DFT results

crystal	space group	case	functional	contrast of the reflectance between polarisations at 555 nm [points]
Ba3FeMoTcO9	P4mm	wavelength: 555, thickness: 200	r2SCAN meta-GGA	3
CoGa2	P4/mmm	-	r2SCAN meta-GGA	7
CaTa3O6	Immm	-	r2SCAN meta-GGA	8
β1-Cu3Al	Fm-3m	-	r2SCAN meta-GGA	0
Mg15Ti2O14NF4	P2/m	-	r2SCAN meta-GGA	15
Cu3InS4	I-42m	-	r2SCAN+rVV10	2
Cu2SCl	I-42d	-	r2SCAN meta-GGA	7
Sr2LaO3	Immm	-	r2SCAN meta-GGA	8
Li2Ca6Sc4O11	P-3m1	-	r2SCAN meta-GGA	1
Sr21La6O26	I4/mmm	-	r2SCAN meta-GGA	10
Cu24MgAl7S32	Cm	-	r2SCAN meta-GGA	1
Nd7ThB48	Pm-3m	-	r2SCAN meta-GGA	0
Mg5Hf7Zr2N14	C2/m	-	r2SCAN meta-GGA	4
CaLaC4	P4/mmm	-	r2SCAN meta-GGA	11
Ti2O2N	C2/m	-	r2SCAN meta-GGA	35
ScAl19N18	P3m1	-	r2SCAN meta-GGA	10
CaHfZrN3	P3m1	wavelength: 555, thickness: 200	GGA-PBEsol	3
CsCr3S3	Fmmm	-	r2SCAN meta-GGA	5
CaTmS2	Fd-3m	-	r2SCAN meta-GGA	0
Y14N9S5	R-3m	-	r2SCAN meta-GGA	16
Cs7B12H12	Pm-3	wavelength: 555, thickness: 200	r2SCAN meta-GGA	0
Cu3AlS4	I-42m	-	r2SCAN meta-GGA	0
Sr2LaY2Se4I2	R-3m	-	r2SCAN+rVV10	7
rutile TaO2	-	-	r2SCAN meta-GGA	79
MgHf3CN3	Pm-3m	-	r2SCAN meta-GGA	0
Rb6GaP2	Ibam	wavelength: 555, thickness: 200	r2SCAN meta-GGA	7
Cu5S2Cl3	C2	-	r2SCAN meta-GGA	4
rhombohedral NiF3	R-3c	-	r2SCAN meta-GGA	2
MgSc6S8	Fm-3m	-	r2SCAN meta-GGA	0
CaHf2N3	Pnma	-	r2SCAN meta-GGA	13
Cu15Zn8GeS24	P3m1	wavelength: 555, thickness: 200	r2SCAN meta-GGA	1
Ca2Th3P4	R-3m	-	r2SCAN meta-GGA	3